## BaCu2TiO3Se (P1, #1)
HSE results
calculated band gap: 3.2 eV

## MgPbCdSnTe4 (P2/m, #10)
PET-MAD-S 1.6 (machine-learned potential) results
formation energy: -0.5 eV per atom